alpha-copper indium diselenide, (110) surface plane, slab thickness = 4.1 Å; LDA (remark: doubtful: it includes the strain energy of another functional's geometry); γ_surf 0.5 J m-2